DFT results

| crystal | symmetry | functional | net magnetization [μB/atom] |
|---|---|---|---|
| ruthenium beryllium silicide RuBe2Si | F-43m, no. 216 | r2SCAN meta-GGA | 0.0 |